Computed values

We ran ωB97M-V//ωB97X-D3(BJ) on the MoCl2Br2⁺ + Br + 2e⁻ channel in electron ionization of gaseous MoCl2Br3 (remark: not checked against measurements) and found that its thermochemical threshold E_th(0 K) is 9.76 eV. We ran B2GP-PLYP-D3(BJ)//ωB97X-D3(BJ) on the gas-phase dissociative electron attachment e⁻ + NbH2 → NbH⁻ + H (remark: not checked against measurements; a ground state's spin is unsure; spin-contaminated) and found that its thermochemical threshold E_th(0 K) is 2.04 eV. We ran B2GP-PLYP-D3(BJ)//ωB97X-D3(BJ) on the gas-phase dissociative electron attachment e⁻ + AlMe2(PH3) → AlMe2⁻ + PH3 (remark: not checked against measurements) and found that its thermochemical threshold E_th(0 K) is -0.40 eV. When the gas-phase dissociative ionization e⁻ + WCl5(SH) → WCl4(SH)⁺ (rearranged) + Cl + 2 e⁻ is calculated with ωB97M-V//ωB97X-D3(BJ) (remark: not checked against measurements), the thermochemical threshold E_th(0 K) is 9.80 eV.